Simulation summary

Tl in a dilute Cu–Tl alloy at 250 °C and −1.5 GPa by PBEsol barriers and modes in the five-frequency model (remark: positive pressure is hydrostatic tension) -> log10 of the solute diffusion coefficient in cm²/s -19.88